Computed values

Calculations on In replacing Al in AlCu2Ni (P4/mmm, no. 123) (on 1 of 8 sublattice sites) with PET-OMat-S (machine-learned potential) yield a substitutional energy of 1.23 eV.
Calculations on In replacing Ge in TaZr5Ge4 (P4/m, no. 83) (on 1 of 12 sublattice sites) with r²SCAN yield a substitutional energy of 1.86 eV.
Calculations on Al replacing Si in ordered LaRuGe0.5Si0.5 (P4mm, no. 99) (on 1 of 4 sublattice sites) with PET-OMAD-S (machine-learned potential) yield a substitutional energy of 1.00 eV.
With MACE-MPA-0+D3(BJ) (machine-learned potential), we obtain for Ge replacing Te in hexagonal GaTe (P63/mmc, no. 194) (on 1 of 16 sublattice sites) a substitutional energy of 1.51 eV.
Calculations on Si replacing Sb (8-fold site) in AlNb2Sb3 (P-4m2, no. 115) (on 1 of 24 sublattice sites) with SG4 yield a substitutional energy of -0.79 eV.
With rVV10, we obtain for Ge substituting for Bi (site 1 of 2) in SiBi4Se7 (P-3m1) (1 in 12) a substitutional energy of 0.46 eV.
With GGA-PBEsol, we obtain for Li replacing Mg (site 1 of 2) in ordered Mg0.375Cd0.375Zn0.25S (P-4, no. 81) (on 1 of 6 sublattice sites) a substitutional energy of 1.87 eV.
With PET-OMat-S (machine-learned potential), we obtain for Te replacing P in NiMgP (P63/mmc, no. 194) (on 1 of 8 sublattice sites) a substitutional energy of 1.08 eV.
Calculations on S replacing O in InY3O (P63/mmc, no. 194) (on 1 of 6 sublattice sites) with OFR2 (remark: doubtful: it includes the strain energy of another functional's geometry) yield a substitutional energy of 2.95 eV.
With r²SCAN, we obtain for Ca replacing La in Cu2LaSrSb2 (P-3m1, no. 164) (on 1 of 4 sublattice sites) a substitutional energy of 0.61 eV.
Calculations on K replacing Ba (10-fold site) in BaHBr2 (P2/m, no. 10) (on 1 of 8 sublattice sites) with HSE (remark: doubtful: it includes the strain energy of another functional's geometry) yield a substitutional energy of 5.07 eV.
Calculations on As replacing Si in VTi2Si2 (P4/mbm, no. 127) (on 1 of 12 sublattice sites) with PET-OMat-S (machine-learned potential) yield a substitutional energy of -0.07 eV.
With r²SCAN, we obtain for Hf replacing Ta in L12 Co3Ta (on 1 of 8 sublattice sites) a substitutional energy of 0.13 eV.
With r²SCAN, we obtain for B replacing C (site 1 of 3) in EuH2C2O6 (Amm2, no. 38) (on 1 of 8 sublattice sites) a substitutional energy of -2.10 eV.
With BEEF-vdW, we obtain for Ge replacing Ni (next to 8 Fe and 4 Mn) in Ni2PdFe6Mn3 (P4mm, no. 99) (on 1 of 8 sublattice sites) (remark: doubtful: it includes the strain energy of another functional's geometry) a substitutional energy of -0.69 eV.
Calculations on Cd replacing In in InAgMg2Te4 (I-42m, no. 121) (on 1 of 5 sublattice sites) with GGA-PBEsol yield a substitutional energy of 0.72 eV.
Calculations on Co replacing Cu in Al7Cu (P4/mmm, no. 123) (on 1 of 4 sublattice sites) with r2SCAN+rVV10 (remark: doubtful) yield a substitutional energy of -0.42 eV.
Calculations on As replacing Te in Ba2GeTe2F2 (P-4m2, no. 115) (on 1 of 8 sublattice sites) with PET-MAD-S 1.6 (machine-learned potential) yield a substitutional energy of 1.18 eV.
Calculations on Si replacing Ge in Al3PtMg3Ge2 (P-62m, no. 189) (on 1 of 6 sublattice sites) with HSE yield a substitutional energy of 0.25 eV.
Calculations on Cl replacing Te (next to 3 Au, 1 Sb and 2 Sn) in SnAuSbTe3 (P21/m, no. 11) (on 1 of 12 sublattice sites) with HSE yield a substitutional energy of -0.29 eV.
With SevenNet-l3i5 (machine-learned potential), we obtain for Cl replacing O (site 6 of 6) in NbLaCa2O6 (Pc, no. 7) (on 1 of 24 sublattice sites) a substitutional energy of 2.53 eV.
With GGA-PBEsol, we obtain for W replacing Nb (next to 4 Mo and 4 Rh) in RhMo3Nb4 (Pmmm, no. 47) (on 1 of 16 sublattice sites) a substitutional energy of 0.67 eV.
With GGA-PBEsol, we obtain for S substituting for As (site 1 of 2) in In4NAs3 (Amm2) (1 in 12) a substitutional energy of -1.11 eV.
Calculations on Al substituting for B in AgBC4N4 (P-43m) (1 in 4) with HSE (remark: doubtful: it includes the strain energy of another functional's geometry) yield a substitutional energy of 0.05 eV.
With HSE, we obtain for W substituting for Si in Bi2Si3O9 (P63/m) (1 in 6) a substitutional energy of 5.18 eV.
With optPBE-vdW, we obtain for Bi replacing vanadium in tetragonal spinel V2ZnO4 (on 1 of 8 sublattice sites) (remark: doubtful: it includes the strain energy of another functional's geometry) a substitutional energy of 4.79 eV.
With r²SCAN, we obtain for Ta replacing Hf in HfCuTlS3 (Cmcm, no. 63) (on 1 of 6 sublattice sites) a substitutional energy of 2.70 eV.
With HSE, we obtain for P replacing N in Mo3N2 (R-3m, no. 166) (on 1 of 14 sublattice sites) a substitutional energy of 1.71 eV.
Calculations on As substituting for P in Sr3MgP (Pm-3m) (1 in 8) with GGA-PBEsol yield a substitutional energy of 0.11 eV.
With PET-OMAD-S (machine-learned potential), we obtain for Cd replacing Tl in TlLi2 (Cmcm, no. 63) (on 1 of 12 sublattice sites) a substitutional energy of 0.16 eV.
Calculations on Pb substituting for Ag in Ti2Ag (I4/mmm) (1 in 9) with r²SCAN yield a substitutional energy of 0.09 eV.
Calculations on Cu substituting for Pt in PtAs (P-3m1) (1 in 18) with DFT-LDA (remark: doubtful: it includes the strain energy of another functional's geometry) yield a substitutional energy of 1.14 eV.